## Rb2In2PbSn in P4mm
HISS results
Voigt–Reuss–Hill shear modulus: 8.75 GPa
E_Hill: 22.55 GPa
elastic stiffness coefficient c11: 37.88 GPa
elastic stiffness coefficient c12: 22.36 GPa
elastic stiffness coefficient c13: 8.00 GPa
elastic stiffness coefficient c33: 21.36 GPa